DFT results

When an O atom (bonded to 2 Ga and 1 Zn; 3.36 Å from the defect) at interstitial H (charge -1; as H on metal; nearest metals Ga at 1.7 Å, Ga at 2.0 Å, Zn at 2.9 Å, Ga at 2.9 Å and Ga at 3.4 Å) in InGaZnO₄ (amorphous, low density, 5.53 g/cm³) is calculated with HSE06 on r2SCAN geometries (remark: such values missed their lab check; a learned potential made the glass; usually not the lowest form at this charge; includes a lasting rearrangement of the glass), the C_Q(¹⁷O) is 4.67 MHz.
When an O atom (bonded to 1 In, 1 Ga and 1 Zn; 3.73 Å from the defect) at interstitial H (charge -1; as a hydroxyl; nearest metals Zn at 2.6 Å, In at 2.6 Å, In at 2.7 Å, Ga at 3.0 Å and Ga at 3.1 Å) in amorphous 1:3:2 indium-gallium-zinc oxide is calculated with HSE06 on r2SCAN geometries (remark: such values missed their lab check; a learned potential made the glass; metals trap two of the electrons, and in HSE06 such forms are almost never as stable as charge +1), the C_Q(¹⁷O) is 5.44 MHz.
When an O atom (bonded to 2 In, 1 Ga and 1 Zn at 1.92 to 2.29 Å) in amorphous 4:2:3 indium-gallium-zinc oxide (quenched sample no. 5, free of defects) is calculated with r2SCAN with semicore states (remark: such values missed their lab check; a learned potential made the glass), the C_Q(¹⁷O) is 3.69 MHz.
When an O atom (bonded to 2 Ga and 1 Zn; 3.95 Å from the defect) at interstitial H (charge -1; as a hydroxyl; nearest metals Ga at 2.4 Å, Ga at 2.4 Å, Ga at 2.5 Å, In at 2.7 Å and In at 2.9 Å) in amorphous 1:4:1 indium-gallium-zinc oxide is calculated with LAK on r2SCAN geometries (remark: such values missed their lab check; a learned potential made the glass; metals trap two of the electrons, and in HSE06 such forms are almost never as stable as charge +1; includes a lasting rearrangement of the glass; the sign means little, as η is near 1), the C_Q(¹⁷O) is -5.38 MHz.
When an O atom (bonded to 1 In and 3 Zn; 2.73 Å from the defect) at an O vacancy holding two H (charge 0; as two H on metals; the missing O was bonded to 3 In; nearest metals In at 2.0 Å, In at 2.3 Å, In at 2.8 Å, Zn at 3.5 Å and Zn at 3.6 Å) in a-In-Zn-O (cation ratio In:Zn = 1:5) is calculated with LAK on r2SCAN geometries (remark: such values missed their lab check; a learned potential made the glass), the C_Q(¹⁷O) is 3.29 MHz.
We ran LAK on r2SCAN geometries on an O atom (bonded to 1 In, 1 Ga and 2 Zn; 2.81 Å from the defect) at an O vacancy holding one H (charge +1; as H on metal; the missing O was bonded to 2 In and 2 Zn; nearest metals Zn at 2.0 Å, In at 2.2 Å, In at 2.2 Å, Zn at 2.5 Å and Zn at 3.5 Å) in amorphous 2:1:1 indium-gallium-zinc oxide (remark: such values missed their lab check; a learned potential made the glass; the sign means little, as η is near 1) and found that its C_Q(¹⁷O) is -1.67 MHz.
When an O atom (bonded to 1 In and 2 Zn at 1.89 to 2.03 Å) in amorphous In-Ga-Zn oxide (In:Ga:Zn = 1:1:2) (defect-free, quenched sample 5) is calculated with HSE06 on r2SCAN geometries (remark: such values missed their lab check; a learned potential made the glass), the C_Q(¹⁷O) is 4.70 MHz.
When an O atom (bonded to 2 In and 2 Zn; 3.87 Å from the defect) at interstitial H (charge -1; as a hydroxyl; nearest metals In at 2.5 Å, Zn at 2.7 Å, In at 2.7 Å, In at 2.8 Å and Zn at 3.1 Å) in amorphous 3:1:1 indium-gallium-zinc oxide is calculated with DFT-r2SCAN (remark: such values missed their lab check; a learned potential made the glass; it may ionize in a larger cell; metals trap two of the electrons, and in HSE06 such forms are almost never as stable as charge +1), the C_Q(¹⁷O) is 2.69 MHz and the asymmetry parameter η of the electric field gradient tensor is 0.87.
When an O atom (bonded to 1 In, 1 Ga and 1 Zn at 1.80 to 2.11 Å) in amorphous 2:2:1 indium-gallium-zinc oxide (quenched sample no. 2, free of defects) is calculated with HSE06 on r2SCAN geometries (remark: such values missed their lab check; a learned potential made the glass), the C_Q(¹⁷O) is 6.15 MHz.
We ran HSE06 on r2SCAN geometries on an O atom (bonded to 1 Ga and 3 Zn; 3.03 Å from the defect) at interstitial H (charge +1; as a hydroxyl; nearest metals Zn at 2.4 Å, Ga at 2.5 Å, Zn at 2.7 Å, Zn at 2.7 Å and Zn at 2.7 Å) in amorphous 1:1:4 indium-gallium-zinc oxide (remark: such values missed their lab check; a learned potential made the glass; includes a lasting rearrangement of the glass) and found that its C_Q(¹⁷O) is -2.55 MHz.
When an O atom (bonded to 2 In and 1 Ga; 2.76 Å from the defect) at interstitial H (charge -1; as a hydroxyl; nearest metals Ga at 2.5 Å, In at 2.8 Å, Zn at 2.8 Å, Zn at 3.2 Å and Ga at 3.3 Å) in amorphous 3:1:2 indium-gallium-zinc oxide is calculated with LAK on r2SCAN geometries (remark: such values missed their lab check; a learned potential made the glass; it may ionize in a larger cell; metals trap two of the electrons, and in HSE06 such forms are almost never as stable as charge +1), the C_Q(¹⁷O) is -4.93 MHz.
We ran DFT-r2SCAN on an O atom (bonded to 2 In and 1 Ga at 1.85 to 2.19 Å) in a-In-Ga-O (cation ratio In:Ga = 1:1) (quenched sample no. 2, free of defects) (remark: such values missed their lab check; a learned potential made the glass) and found that its C_Q(¹⁷O) is -5.22 MHz and its asymmetry parameter η of the electric field gradient tensor is 0.52.
We ran DFT-r2SCAN on an O atom (bonded to 3 Ga at 1.82 to 1.90 Å) in a-Ga-Zn-O (cation ratio Ga:Zn = 1:1) (quenched sample no. 2, free of defects) (remark: such values missed their lab check; a learned potential made the glass) and found that its C_Q(¹⁷O) is 5.97 MHz and its asymmetry parameter η of the electric field gradient tensor is 0.41.